Simulation summary

r²SCAN+rVV10 run on Bi2HgSn (P4/mmm) finished: excess of the states just below the Fermi level over those just above = -1.7 %, density of states on the side that has fewer = 0.46 per eV per atom
r²SCAN run on δ-H2Y, (110) surface plane finished: surface energy = 1.13 J/m²
r²SCAN+U run on FeIrO4 (I41md) finished: gain of the lowest order found, collinear or not, over the try's own = 0.0 meV per magnetic atom, gain of a non-collinear order with the crystal held = 0.0 meV per magnetic atom, gain of a non-collinear order over the lowest collinear one = 0.0 meV per magnetic atom, gain of a non-coplanar order over the lowest flat or collinear one = 0.0 meV per magnetic atom, lead of the lowest order, collinear or not, over parallel spins = 44 meV per magnetic atom, magnetisation with spins free to turn = 0.00 T
r²SCAN run on ordered ZnSiAs1.5P0.5 (C2), (11-1) surface plane finished: surface energy = 0.81 J/m²
r²SCAN+U run on CrNb3O6 (P1) (remark: the magnetic order is undecided) finished: largest atomic moment = 2.32 μB, magnetisation = 0.00 T
r²SCAN run on Mn2Pd7Sn3 (I4/mmm), (101) surface plane finished: surface energy = 1.23 J/m²
r²SCAN run on Hf2MnSi2 (C2/m) finished: formation energy = -0.73 eV per atom
r²SCAN run on D019 GaMn3 (P63/mmc) finished: bulk modulus = 86 GPa
r²SCAN+rVV10 run on Te2O3F2 (P-1) finished: magnetic moment = 0.00 μB per atom
derived from VASP (r²SCAN) and from the RPA on formation and cohesion (on r²SCAN's orbitals) run on AlHfNi (P-62m) finished: disagreement between the RPA's formation energy and the functional's = 0.071 eV per atom
r²SCAN run on Ta4NiGa (P4/nbm) finished: magnetic moment = 0.00 μB per atom
r²SCAN run on CoIrV (P21/m) finished: bulk modulus = 234 GPa
r²SCAN run on P2Sr3 (I-42d), NSP calculation finished: formation energy = -1.26 eV per atom; vs expt.: P2Sr3 (phase not stated): formation enthalpy -152 kcal/mol (298 K)
r²SCAN run on GaLaZn (P63/mmc) finished: volume = 23.5 Å³ per atom
HSE06 run on perovskite CaCrO3 finished: computed band gap = 2.08 eV
r²SCAN run on MoO6Y2 (P212121) finished: bulk modulus = 136 GPa
r²SCAN run on NaNi3O5 (Pnma) finished: largest atomic moment = 1.46 μB, magnetisation = 0.00 T, lead of parallel spins over the best other order = -31 meV per magnetic atom
r²SCAN run on BeOs3Ti4 (P4/mmm), (103) surface plane finished: work function = 4.25 eV
r²SCAN run on HfN6Zr5 (P63/mcm), (11-20) surface plane finished: surface energy = 2.12 J/m²
PBEsol+DMFT at 600 K with a fixed double counting, paramagnetic run on Chevrel-phase AgMo6Se8 finished: paramagnet's gap by DMFT = 0.0 eV, mass enhancement by DMFT = 1.12, electronic heat capacity coefficient γ by DMFT, per formula unit = 33.0 mJ/(mol K²), largest instantaneous local moment along one axis by DMFT = 1.74 μB, paramagnet's largest lasting local moment along one axis by DMFT = 0.20 μB; vs expt.: band gap 0 eV (Chevrel phase, a metal, no gap)
r²SCAN run on Cu4MnSn (F-43m), (100) surface plane finished: surface energy = 1.39 J/m²
the RPA on formation and cohesion (on r²SCAN's orbitals) run on L12 CoNi3 (Pm-3m) finished: cohesive energy by the RPA = 4.27 eV per atom
r²SCAN run on PdRhSn (Pnma) finished: magnetic moment = 0.00 μB per atom
r²SCAN run on Mn2Si (P63/mmc) finished: bulk modulus = 153 GPa